Computed values

a cubic ScAl3(110)/orthorhombic MoP2(111) stack was studied in r2SCAN+rVV10, where its work of separation equals 2.52 J/m², its shortest nearest-neighbor distance across the interface equals 2.34 Å and its work function difference (ScAl3 minus MoP2) equals -1.36 eV.